Computed values

the gas-phase reaction ScCp2(vinyl) → ScCp2 + vinyl was studied in a collision-limit estimate on ωB97M-V//PBE0-D3(BJ) (remark: not checked against measurements), where its upper limit of log10 k∞ (k∞ in s⁻¹) at 200 °C equals -13.4, its upper limit of log10 k∞ (k∞ in s⁻¹) at 300 °C equals -7.7 and its upper limit of log10 k∞ (k∞ in s⁻¹) at 400 °C equals -3.7. Within r2SCAN+rVV10, initially bare amorphous HfO2, after replacing 10.0 O per nm² by 2 F each (1.20 nm² cell) (remark: a rebuilt layer, which a real surface needn't reach; one patch of a glass that a learned potential made; the slab may be too thin) is found to have a mean net atomic charge (Bader) of added F with 2 Hf neighbours of -0.75 e and a mean bonded F-Hf interatomic distance, added F attached to 2 Hf of 2.113 Å. The reaction [C2H5O]* + Hf(NMe2)4 → NMe2* + [C2H5O]Hf(NMe2)3 (Hf(NMe2)4 = tetrakis(dimethylamido)hafnium) at a full inhibitor layer of ethanol (bound by EtOH + OH* → C2H5O* + H2O; 5.4 per nm²) on a-Al$_{2}$O$_{3}$ (7.2 OH/nm²) (surface cell area 1.11 nm², p = 10 Pa) was studied in transition-state theory on ωB97M-V//r2SCAN+rVV10 (remark: not checked against measurements; in the adsorbed product the ligand only bridges to the surface; one patch of a glass that a learned potential made; the separated products may be too high; the slab has a lower form; with estimated vibrations), where its E$_{a}$,des of the gaseous product at 250 °C (Arrhenius) equals 1.34 eV and its log10 k$_{des}$ (k$_{des}$ in s⁻¹) for the gaseous product at 250 °C equals 8.6. Within PBEsol ΔSCF on r2SCAN geometries, a nearest-neighbor $\mathrm{Mg_{Al}}$–$\mathrm{v_{N}}$ pair in wurtzite AlN (charge +2, atom: Al with 4 N at 1.83 to 2.20 Å and 1 Al at 2.63 Å, 2.6 Å from the defect) (remark: such values missed their lab check, which had only other elements) is found to have an Al 2p core-level shift relative to the perfect crystal of 1.35 eV.